DFT results

La2CuSiI (P63/mmc) by r²SCAN (remark: the magnetic order is undecided) => maximum atomic magnetic moment μ_max 0.20 μ_B, magnetic polarization J 0.00 T, absolute spin polarisation at the Fermi level 0.00 %, ferromagnetic stabilization energy relative to the lowest competing magnetic order -4 meV per magnetic atom
Cu2ZnSiTe2Se2 (C2) by an optimally tuned hybrid (PBE-based, with a spin-orbit correction) => calculated band gap indirectness (E_dir − Eg) from the optimally tuned hybrid 0.00 eV
Cs2ZnSnSe4 (I-42m, no. 121), (100)-oriented surface by r2SCAN+rVV10 => ionization potential 5.70 eV
CaCu2O4 (Fmmm, no. 69) by r²SCAN => ΔHf -1.42 eV atom⁻¹